Simulation summary

The Zn-F pair (Zn(Si)–Fᵢ) in Si-I (minimum-energy configuration at every charge state) was studied in DFT-HSE06 (remark: the spin is unsure; a charge isn't stable at this strain), where its CTL (+1/0) from the valence band edge at -1% strain, [110] uniaxial loading, most favourable orientation equals -0.029 eV.